| Formula | Space group | System | Method | Remark | Enthalpy of formation [eV/atom] |
|---|---|---|---|---|---|
| Sr2Pt6BC | P4mm | 2 + 2 superlattice | PET-OMAD-S (machine-learned potential) | - | -0.40 |
| RbKH2S2O6 | P1, #1 | 1/1 SL | MACE-MPA-0+D3(BJ) (machine-learned potential) | - | -1.66 |
| PdTeS | P212121 | - | LDA | doubtful: it includes the strain energy of another functional's geometry | -0.29 |
| Ag2AlGaS4 | P3m1 | 3 + 3 superlattice | PET-OMat-S (machine-learned potential) | - | -0.53 |
| BaTaO3 | Pm-3m, #221 | - | MACE-MPA-0 (machine-learned potential) | - | -3.00 |
| CsTlPdSe2 | Imm2, #44 | - | PBEsol | - | -0.61 |
| RuCoCuAl | P4mm | - | HSE06 | doubtful | -0.18 |
| La2Pd2Ga4SiGe | Pmn21, #31 | 2/2 SL | r²SCAN | doubtful: the cells may differ in a second way, such as a distortion that only some of them made, so their differences needn't come from the stated change | -0.78 |
| Hg2SnGeAs2P2 | C2, #5 | 1/1 SL | PBEsol | - | 0.02 |
| Hf2ZrN | Cmmm, #65 | - | RPA@r2SCAN | - | -0.96 |
| HfVS4 | P-3m1, #164 | - | rMS-RPBEl | doubtful: it includes the strain energy of another functional's geometry | -1.07 |
| LiBS2 | I-42d, #122 | - | LDA | - | -0.94 |